Crystal & Symmetry & System & Theory & Remark & ΔE_sub [eV] \\
\hline
Cu2CdGeSe3Te & #8 & S_{Te} center, substituted fraction x = 1/4 & r2SCAN+D3(BJ)-ATM & doubtful: it includes the strain energy of another functional's geometry & -0.7 \\
MgV2O4 & I41/amd & Bi substituting for V, 1 in 8 & DFT (r2SCAN) & doubtful: the reference from which the result counts may be unsound & 5.2 \\
MoSi5C6 & P3m1 & Ga substituting for Si (site 4 of 5), 1 in 20 & r2SCAN+SOC & - & 1.9 \\
delafossite YCuO2 & R-3m & Co substituting for Cu, 1 in 7 & r2SCAN+rVV10 & - & 0.3 \\
CaAl2O4 & P21/m & Br substituting for O (site 3 of 4), 1 in 16 & DFT (r2SCAN) & - & 7.7 \\
NaScP2S6 & #43 & Bi_{S} center (site 2 of 3), substituted fraction x = 1/24 & SOGGA & doubtful: it includes the strain energy of another functional's geometry & 2.7 \\
Tl3SCl & #12 & Ca_{Tl} center (next to 3 S), substituted fraction x = 1/18 & DFT (LDA) & doubtful: it includes the strain energy of another functional's geometry & -2.3 \\
Ta2NbSi3C6 & #156 & N_{C} center (site 6 of 6), substituted fraction x = 1/24 & PET-OMAD-S (machine-learned potential) & - & -1.3 \\
Bi4Ta2O11 & #2 & Se_{O} center (site 4 of 11), substituted fraction x = 1/22 & BLYP & doubtful: it includes the strain energy of another functional's geometry & 3.4 \\
Pd3Se2 & #146 & P_{Se} center, substituted fraction x = 1/14 & hybrid DFT (HSE06) & - & -0.1 \\
Zn4SnGeO8 & #119 & Bi_{Zn} center, substituted fraction x = 1/8 & DFT (LDA) & doubtful: it includes the strain energy of another functional's geometry & 3.1 \\
K5CuSb2 & R-3m & Zn substituting for Cu, 1 in 4 & hybrid DFT (HSE06) & doubtful: it includes the strain energy of another functional's geometry & 0.6 \\